Simulation summary

Crystal, Space group, System, Method, Remark, Result
Fe3Mn5As4, P-42m, -, r²SCAN, -, bulk modulus 96 GPa
Mo6NbAl3N12, P312, -, "a learned potential, on a structure that the potential relaxed and DFT didn't", -, "volume by a learned potential, on a structure that it relaxed and DFT didn't 9.82 Å³ per atom; formation energy by a learned potential, on a structure that it relaxed and DFT didn't -0.768 eV per atom; energy above rivals by a learned potential, on a structure that it relaxed and DFT didn't 67 meV per atom"
(1 3 1)-oriented CoPrGe2 surface, Cmcm, -, r²SCAN, "on (131), nearest to Co", energy of CH4's fragments side by side in r2SCAN 0.00 eV
Fe3Pt, Pm-3n, (210) surface, r²SCAN, -, surface energy 2.22 J/m2
PtCuAs4, P21/c, -, r²SCAN, -, density 8.64 g/cm³; energy above competing phases 82 meV/atom; cohesive energy 3.73 eV/atom; states at Fermi level 0.40 per eV per atom
cubic perovskite HgCsCl3, -, -, r2SCAN+rVV10, -, density 4.96 g/cm³; energy above competing phases 7 meV/atom; cohesive energy 2.59 eV/atom
La8SiTe4S3, R-3m, -, r2SCAN+rVV10, -, bulk modulus 67 GPa
Al4La3BaO12, Im-3m, -, r²SCAN, -, formation energy -3.40 eV/atom
Ba2Li2KF7, I4/mmm, -, HSE, -, calculated band gap 8.10 eV
enargite-type copper(I) tetrathiophosphate, -, -, HSE, -, formation energy -0.40 eV/atom
Y2NiSn6, Cmmm, -, r²SCAN, -, shear modulus 43 GPa; Young's modulus 107 GPa
HgZn15Ga2Al2S16Cl12, P-4, (001) surface, r2SCAN+rVV10, -, semilocal electron affinity 4.19 eV; semilocal ionisation energy 6.25 eV